| Formula | Symmetry | System | Theory | Result |
|---|---|---|---|---|
| MgAu5Al | P4/mmm, no. 123 | neutral Au on the Mg site, supercell of 28 atoms | rev-vdW-DF2 | N(E) within ~0.4 eV of EF 0.307 states/eV per atom |
| Au8Ag3Al2 | Cmmm, no. 65 | substitutional Sn impurity at the Al site, 1 in every 4 substituted | GGA-PBEsol | N(E) within ~0.4 eV of EF 0.324 states/eV per atom |
| Ni2In3 | P-3m1, no. 164 | substitutional Na impurity at the In site (11-fold site), 1 in every 27 substituted | r²SCAN | N(E) within ~0.4 eV of EF 0.339 states/eV per atom |
| ordered SrMg0.8Zn0.2 | P4/mmm, no. 123 | substitutional Ga impurity at the Zn site, 1 in every 4 substituted | optPBE-vdW | N(E) within ~0.4 eV of EF 0.847 states/eV per atom |
| Ca3LaGe2 | Pmc21, no. 26 | - | vdW-DF2 | N(E) within ~0.4 eV of EF 0.789 states/eV per atom |
| ordered ScP0.5As0.5 | P63/mmc, no. 194 | neutral vacancy on the P sublattice, supercell of 32 atoms | GGA-PBEsol | N(E) within ~0.4 eV of EF 0.331 states/eV per atom |
| La2Rh4NiAs3 | C222, no. 21 | substitutional Ge impurity at the As site (4-fold site), 1 in every 9 substituted | AM05 | N(E) within ~0.4 eV of EF 0.852 states/eV per atom; spin polarization near the Fermi level -4.06 %; net μ_spin per cell 0.880 Bohr magnetons; maximum spin magnetic moment on a single atom 0.204 Bohr magnetons |
| TiPd4Au3 | I4/mmm, no. 139 | - | r2SCAN+SOC | N(E) within ~0.4 eV of EF 0.500 states/eV per atom |
| Pd4Cu3As | I4/mmm, no. 139 | neutral Pd on the As site, supercell of 32 atoms | r2SCAN+SOC | N(E) within ~0.4 eV of EF 0.378 states/eV per atom |
| Sr3Pd4Sb4 | Immm, no. 71 | - | MS-PBEl | N(E) within ~0.4 eV of EF 0.456 states/eV per atom |
| D022 NbAl3 | - | substitutional As impurity at the Nb site, doped with 20% arsenic | HSE | N(E) within ~0.4 eV of EF 0.160 states/eV per atom |
| Ti2TaB6 | P6/mmm, no. 191 | substitutional Ga impurity at the B site, 1 in every 18 substituted | HSE | N(E) within ~0.4 eV of EF 0.193 states/eV per atom |